Simulation summary

At the HSE06-D3(BJ)//r2SCAN+rVV10 level, the etch step (*Si)(*SiH)2SiH + HCl(g) → (*Si)(*SiH)2SiCl + H2(g) (HCl replacing H) on slab of Si(110) whose top-layer atoms are each capped with one H (1.25 nm² supercell) (remark: r2SCAN+rVV10 missed its lab check on barriers) shows an activation energy from the adsorbed state of 1.43 eV, an energy of the transition state with respect to the infinitely separated reactants of 1.27 eV and a reverse barrier from the adsorbed products of 1.39 eV.
According to RPBE//r2SCAN+rVV10, the etch step (*O)Si(OH)3 + HF(g) → *OH + SiF(OH)3(g) (HF breaking the last Si-O back bond; once the site has reacted with 2 H2O) on a-SiO2 with 4.1 surface OH sites per nm² (reaction site: Si, initial bonds to O: 1.61, 1.61, 1.63 and 1.65 Å, bond broken: 1.63 Å, cell area: 1.45 nm²) (remark: r2SCAN+rVV10 missed its lab check on barriers; one patch of a glass that a learned potential made; one site of one small amorphous model; the surface is metastable, as it has a lower form) has an activation energy from the adsorbed state of 2.13 eV, an energy of the transition state with respect to the infinitely separated reactants of 1.70 eV and a reverse barrier from the adsorbed products of 2.24 eV.
At the ωB97M-V//r2SCAN+rVV10 level, the reaction O-H* + Mo(NtBu)2(NMe2)2 → O-Mo(NtBu)(NHtBu)(NMe2)2* (Mo(NtBu)2(NMe2)2 = bis(tert-butylimido)bis(dimethylamido)molybdenum) on β-Si3N4(0001) with 6.0 OH and 6.0 NH per nm² (1.50 nm² cell) (remark: r2SCAN+rVV10 missed its lab check on barriers; a lower path may exist; the slab has a lower form) shows an activation barrier from the adsorbed state of 0.69 eV and an energy of the transition state with respect to the separated reactants of -0.42 eV.
At the optB88-vdW//r2SCAN+rVV10 level, the reaction Cl* + Ge2H6 → H* + GeH2(GeH3)Cl on Si0.5Ge0.5(100)-(2×1), with one Cl on each dimer atom (1.22 nm² cell) (remark: r2SCAN+rVV10 missed its lab check on barriers; a lower path may exist; a lower, reacted state exists; one random arrangement of the alloy) shows an activation barrier from the adsorbed state of 1.26 eV.